transition-state theory on optB88-vdW//r2SCAN+rVV10 predicts that the reaction O-H* + Ru(EtCp)2 → O-Ru(EtCp)* + EtCpH (Ru(EtCp)2 = bis(ethylcyclopentadienyl)ruthenium) at a full inhibitor layer of butyltrihydroxysilane (bound by Si(nBu)(OH)3 → SiC4H11O3* + H*; 2.8 per nm²), less one molecule per cell, on methylated a-SiO2 representing SiOCH, with surface densities of 2.8 nm⁻² for Si-CH3 and 1.4 nm⁻² for OH (1.45 nm² supercell, gas pressure 10 Pa) (remark: not checked against measurements; one patch of a glass that a learned potential made; the slab may have a lower form; with estimated vibrations) has a log10 of the net rate per site in s⁻¹, ignoring competing reactions (150 °C) of -19.2, a log10 of the net rate per site in s⁻¹, ignoring competing reactions (250 °C) of -15.8 and a log10 of the net rate per site in s⁻¹, ignoring competing reactions (350 °C) of -13.4.
transition-state theory on rev-vdW-DF2//r2SCAN+rVV10 gives the reaction [S]* + AlMe3 → Me* + [S]AlMe2* (AlMe3 = trimethylaluminium) at a full inhibitor layer of butanethiol (bound by BuSH → C4H9* + S* + ½ H2; 2.7 per nm²) on W (110), bare (1.48 nm² supercell, gas pressure 10 Pa) (remark: not checked against measurements; the product can fall back, so it assumes a further step that takes 1 s; with estimated vibrations) a log10 of the net rate per site in s⁻¹, ignoring competing reactions (150 °C) of -17.5, a log10 of the net rate per site in s⁻¹, ignoring competing reactions (250 °C) of -17.0 and a log10 of the net rate per site in s⁻¹, ignoring competing reactions (350 °C) of -16.7.